First-principles data

Task: estimate the r2SCAN result for Ge$_3$C (space group P$\bar{6}$m2) (remark: doubtful: it includes the strain energy of another functional's geometry).
Answer: heat of formation 0.6 eV/atom

Task: estimate the PBEsol result for the (11$\bar{2}$0) CdZnSe$_2$ surface (space group P3m1) (6.3 Å slab).
Answer: valence band maximum below the vacuum level 5.9 eV

Task: estimate the PBEsol result for Al substituting for Ge (site 2 of 2) in GeSi2N4 (space group Pm) (1 in 4) (remark: doubtful: the moment doesn't fit the electron count, so bands are partly filled on this k-mesh).
Answer: net magnetic moment of the simulation cell (spin only) 0.652 Bohr magnetons and max. atomic spin moment m$_s$ 0.118 Bohr magnetons

Experiment gives Ga2O3 (R-3c) a = 4.982, c = 13.439 Å (corundum) and a density of 6.44 g/cm³ (alpha).
Task: estimate the PBEsol result for alpha-Ga2O3 (space group R-3c).
Answer: a-axis lattice constant 4.998 Å, length of lattice vector c 13.44 Å, crystallographic density D$_x$ 6.425 g/cm^3, average nearest-neighbor distance 1.929 Å and shortest interatomic contact 1.929 Å

Q: What does PBEsol give for GaAl2 (space group C2/c)?
A: The shortest interatomic contact is 2.820 Å.

Task: estimate the r2SCAN result for a neutral Cd vacancy (site 4 of 6) in Cd6SSe5 (space group Cm) (24-atom cell, from the pure elements).
Answer: defect formation energy 4.0 eV

Q: What does PBE give for La$_2$Pt$_3$AuSn$_2$Si$_2$ (space group C2) (remark: doubtful: it includes the strain energy of another functional's geometry)?
A: The enthalpy of mixing ΔH$_{mix}$ from the C2 end members La$_2$Pt$_3$AuSi$_4$ and La$_2$Pt$_3$AuSn$_4$ is 81.87 meV per atom.

Task: estimate the PET-OMat-S (machine-learned potential) result for the (10$\bar{1}$0) NiCdSn$_2$ surface (space group P$\bar{3}$m1) (7.3 Å slab).
Answer: γ$_{surf}$ 0.6 J/m2

Task: estimate the PBE result for a Si-for-Ga substitution (Si$_\text{Ga}$) (next to 4 Li, 1 Pd and 3 Pt) in Li$_4$PtPdGa$_2$ (space group R3m) (substituted fraction x = 1/8).
Answer: a-axis lattice constant 4.283 Å, length of lattice vector c 21.01 Å, ⟨d$_{NN}$⟩ (dopant site, 8-fold coordination) 2.548 Å and relative change in volume per atom -1.073 %

Q: What does r2SCAN give for a Cd-for-Al substitution (Cd$_\text{Al}$) in IrCuAl$_4$ (space group I422) (substituted fraction x = 1/16)?
A: The a-axis lattice constant is 6.047 Å, the length of lattice vector c is 5.007 Å, the ⟨d$_{NN}$⟩ (dopant site, 15-fold coordination) is 3.020 Å and the relative change in volume per atom is 1.690 %.

Task: estimate the PBEsol result for the (11-20) surface of MgSnN2 (space group R3m) (3.4 Å film).
Answer: γ$_{surf}$ 1.3 J/m2

Q: What does PBEsol give for a (100) film of PtSi (about 11 Å thick, with Ge for the outermost Si)?
A: The work function is 4.8 eV.